La3ScO6 in R3 by GGA-PBEsol (remark: doubtful) → hole mass (harmonic mean over directions) 2.286 m_e
Al<sub>2</sub>S<sub>2</sub>Se in P-3m1 by LDA (remark: doubtful: the gap is so narrow that the bands may be inverted) → hole mass (harmonic mean over directions) 0.584 m_e
tetragonal BaTiO3 in P4mm by TPSS (remark: doubtful) → hole mass (harmonic mean over directions) 1.255 m_e
Li<sub>2</sub>BiNbO<sub>6</sub> in R3 by GGA-PBEsol (remark: doubtful) → hole mass (harmonic mean over directions) 2.184 m_e
InGa<sub>2</sub>Al<sub>3</sub>N<sub>6</sub> in Cm, (010) plane strained biaxially by +1.2% by GGA-PBE (remark: doubtful) → hole mass (harmonic mean over directions) 0.640 m_e
SnSi<sub>4</sub>Ge<sub>5</sub> in I-4m2, (001) plane strained biaxially by +1.5% by GGA-PBE (remark: doubtful: the gap is so narrow that the bands may be inverted) → hole mass (harmonic mean over directions) 0.078 m_e
LaPb<sub>2</sub>TaO<sub>6</sub> in C2/m by r²SCAN → hole mass (harmonic mean over directions) 0.884 m_e
BAl<sub>3</sub>N<sub>4</sub> in P3m1 by LDA → hole mass (harmonic mean over directions) 0.766 m_e